Computed values

Formula  Space group  System  Theory  Remark  Result
AlScLu2O6  R3, No. 146  Hf_Sc, 1 of 4 replaced  BEEF-vdW  doubtful: it includes the strain energy of another functional's geometry  ΔE_sub 1.63 eV
(001) TiSiGe surface  P2/c, No. 13  film 6.3 angstroms in thickness  PBEsol  -  computed E_gap 0.00 eV
Rh6MnNb  P4/mmm, No. 123  Hf_Nb, 1 of 4 replaced  PET-OMat-S (machine-learned potential)  -  ΔE_sub -0.73 eV
NiPt9Sc2  P4/mmm, No. 123  Ta_Sc, 1 of 4 replaced  vdW-DF2  doubtful: it includes the strain energy of another functional's geometry  ΔE_sub 1.33 eV
CoFe5Mn2  I4mm, No. 107  -  r²SCAN  doubtful  compression modulus 150 GPa
(100) GaZnMg surface  C2/m, No. 12  film 11.3 angstroms in thickness  PBEsol  -  WF 3.79 eV
(110) Au2BaSi surface  I41/amd, No. 141  film 3.8 angstroms in thickness  HSE06  -  computed Eg^dir 0.717 eV
RbNaPb2As2  P3m1  (11-20) surface, 10.7 Å film  PBEsol  -  surface energy per unit area 0.41 J m-2